Calculated properties

Task: estimate the r2SCAN+rVV10 result for monoclinic SbSe3 (C2).
Answer: cell volume per atom 25.9 Å³ per atom

Q: What does r2SCAN give for hexagonal Be3ScN3 (P63/mmc)?
A: The cell volume per atom is 8.1 Å³ per atom.